With r²SCAN-D4//ωB97X-D3(BJ), we obtain for gaseous HfEtCl3 (name: trichloro(ethyl)hafnium) (remark: not checked against measurements) a VIE of 9.64 eV, an adiabatic ionization energy of 8.83 eV, an EA (vertical) of 0.27 eV, an AEA of 0.74 eV and an anion vertical electron detachment energy (VEDE) of 1.83 eV. With ωB97M-V//ωB97X-D3(BJ), we obtain for gaseous BaF (name: barium monofluoride) (remark: not checked against measurements) a VIE of 4.68 eV, an adiabatic ionization energy of 4.65 eV, an EA (vertical) of 0.76 eV, an AEA of 0.79 eV and an anion vertical electron detachment energy (VEDE) of 0.80 eV. With CCSD(T)//ωB97X-D3(BJ), we obtain for gaseous BMe(AsH3) (name: (arsine)(methyl)boron) (remark: not checked against measurements; a ground state's spin is unsure) a VIE of 7.91 eV and an adiabatic ionization energy of 6.60 eV. Calculations on gaseous IrOF2 (name: difluorooxoiridium) with r²SCAN-D4//ωB97X-D3(BJ) (remark: not checked against measurements) yield a VIE of 10.44 eV, an adiabatic ionization energy of 10.30 eV, an EA (vertical) of 1.83 eV and an AEA of 2.81 eV. With PBE0-D3(BJ)//ωB97X-D3(BJ), we obtain for gaseous BCl3(thf) (name: trichloro(tetrahydrofuran)boron) (remark: not checked against measurements) a VIE of 9.82 eV, an adiabatic ionization energy of 9.42 eV, an adiabatic electron affinity EA_ad (anion undergoes rearrangement) of 1.61 eV and a vertical electron detachment energy of the rearranged anion of 4.58 eV. Calculations on gaseous TaF2Cl3 (name: trichlorodifluorotantalum) with r²SCAN-D4//ωB97X-D3(BJ) (remark: not checked against measurements) yield a VIE of 11.61 eV, an adiabatic ionization energy of 10.51 eV, an EA (vertical) of 1.36 eV, an AEA of 2.07 eV and an anion vertical electron detachment energy (VEDE) of 2.51 eV. Calculations on gaseous SiMe3(NHSiMe3) (name: hexamethyldisilazane (HMDS)) with PBE0-D3(BJ)//ωB97X-D3(BJ) (remark: not checked against measurements) yield a VIE of 8.40 eV and an adiabatic ionization energy of 8.04 eV. With r²SCAN-D4//ωB97X-D3(BJ), we obtain for gaseous Fe(CO)3(NMe3) (name: tricarbonyl(trimethylamine)iron) (remark: not checked against measurements) a VIE of 7.21 eV, an EA (vertical) of 0.47 eV, an AEA of 1.10 eV and an anion vertical electron detachment energy (VEDE) of 1.45 eV. With B2GP-PLYP-D3(BJ)//ωB97X-D3(BJ), we obtain for gaseous RuBr2(CO)3 (name: dibromotricarbonylruthenium) (remark: not checked against measurements) a VIE of 9.34 eV, an adiabatic ionization energy of 8.96 eV, an EA (vertical) of 2.46 eV, an AEA of 2.93 eV and an anion vertical electron detachment energy (VEDE) of 3.30 eV. With B2GP-PLYP-D3(BJ)//ωB97X-D3(BJ), we obtain for gaseous B(OMe)3 (name: trimethoxyborane) (remark: not checked against measurements) a VIE of 10.54 eV and an adiabatic ionization energy of 10.10 eV. With PBE0-D3(BJ)//ωB97X-D3(BJ), we obtain for gaseous Ru(PhEt) (name: (ethylbenzene)ruthenium) (remark: not checked against measurements) a VIE of 6.11 eV, an adiabatic ionization energy of 6.06 eV, an EA (vertical) of 0.40 eV, an AEA of 0.45 eV and an anion vertical electron detachment energy (VEDE) of 0.41 eV. Calculations on gaseous 4-CF3C6H4NH2 (name: 4-(trifluoromethyl)aniline) with r²SCAN-D4//ωB97X-D3(BJ) (remark: this method's mean absolute error is over its lab check's limit) yield a VIE of 8.18 eV.